| Formula | Case | Theory | Remark | ¹⁷O quadrupolar coupling constant C_Q [MHz] |
|---|---|---|---|---|
| InGaZnO4 (amorphous) | O atom (bonded to 4 Zn; 2.86 Å from the defect) at an O vacancy holding one H (charge -1; as H on metal; the missing O was bonded to 1 In, 1 Ga and 1 Zn; nearest metals Ga at 1.4 Å, In at 1.7 Å, Zn at 2.2 Å, Zn at 3.3 Å and In at 3.5 Å) | HSE06 on r2SCAN geometries | such values missed their lab check; a learned potential made the glass; metals trap two of the electrons, and in HSE06 such forms are almost never as stable as charge +1 | 2.43 |